DFT results

With PBEsol, we obtain for Lu2BiSbO6 (space group R3) a static dielectric constant of 16.
Calculations on Li7TaO6 (space group R3) (ε_[0001] = -1.2%, uniaxial) with PBEsol yield a static dielectric constant of 13.
Calculations on TlMgYCl6 (space group P312) with r2SCAN yield a static dielectric constant of 8.
Calculations on ordered AgAlS0.5Se1.5 (space group C2) (under uniaxial strain of +3.6% in the [100] direction, other dimensions fixed) with r2SCAN yield a static dielectric constant of 9.
With PBEsol, we obtain for GaPS3Se (space group P1) a static dielectric constant of 9.
Calculations on Ca2SnTe3 (space group Immm) with PBEsol (remark: doubtful) yield a static dielectric constant of 39.
With PBEsol, we obtain for Mg4GeSe3S2 (space group Cm) (remark: doubtful) a static dielectric constant of 53.
With PBEsol, we obtain for sodium hydrogen selenide (NaHSe) (space group Cc) a static dielectric constant of 5.
With r2SCAN, we obtain for Rb4AuI2Cl (space group P2/m) (lattice fixed to that of Cs4AuI2Cl) a static dielectric constant of 8.
Calculations on K2CaCdSb2 (space group P-4m2) with AM05 (remark: doubtful) yield a static dielectric constant of 15.
Calculations on Sc2InAlN4 (space group R3m) with PBEsol yield a static dielectric constant of 38.
With PBEsol, we obtain for Ga2ZnGeO6 (space group R3) a static dielectric constant of 15.
Calculations on ordered ZnSe0.6Te0.4 (space group Imm2) with PBEsol (remark: doubtful) yield a static dielectric constant of 11.
With PBEsol, we obtain for MgLu2HfO6 (space group R3) a static dielectric constant of 15.
With r2SCAN, we obtain for Sr6SSe3Te2 (space group C2/m) a static dielectric constant of 11.
Calculations on LaYV2O8 (space group I-4m2) (3 GPa) with PBEsol yield a static dielectric constant of 12.
Calculations on ordered Cs1.5Rb0.5AuP (space group Pm) with r2SCAN (remark: doubtful) yield a static dielectric constant of 14.
Calculations on CdIn2GeO6 (space group R3) with r2SCAN yield a static dielectric constant of 13.
Calculations on Tl2PdCl3Br (space group Amm2) (-1.6% uniaxial strain along [001]) with PBEsol yield a static dielectric constant of 13.
Calculations on KNaYScSe4 (space group P2/m) with r2SCAN+D3(BJ) yield a static dielectric constant of 16.
With LDA, we obtain for ZnSnSeO6 (space group P312) (remark: doubtful) a static dielectric constant of 16.
Calculations on CsInS2 (space group C2/c) with PBEsol yield a static dielectric constant of 8.
With PBEsol, we obtain for Be2PN3 (space group Cmc21) (ε_[001] = +0.75%, uniaxial) a static dielectric constant of 9.
In the lab, unstrained BeO (P63mc) shows a static permittivity of 6.7 (ceramic). With r2SCAN, we obtain for alpha-beryllium oxide (+2% biaxial strain parallel to (10-10), zero out-of-plane strain) a static dielectric constant of 7.
Calculations on ordered Rb0.5K0.5AsF4 (space group C2) with PBEsol yield a static dielectric constant of 7.
With PBEsol, we obtain for Cs2BaCd2Se4 (space group C2/m) a static dielectric constant of 11.
With r2SCAN, we obtain for ordered ZnS0.25Se0.75 (space group I-42m) (ε_[001] = -1%, uniaxial) a static dielectric constant of 9.
With PBEsol, we obtain for Sr2BiSbO6 (space group R-3) (2 GPa) a static dielectric constant of 29.
With PBEsol, we obtain for CaPdO3 (space group Cmcm) (remark: doubtful) a static dielectric constant of 16.
Calculations on InRhF6 (space group R-3) with PBEsol yield a static dielectric constant of 6.
With PBEsol, we obtain for CsCdTlCl6 (space group P312) (-0.75% biaxial strain in the (0001) plane) a static dielectric constant of 7.
Calculations on ordered Cs0.5Na0.5GeF3 (space group Pm) with PBEsol yield a static dielectric constant of 5.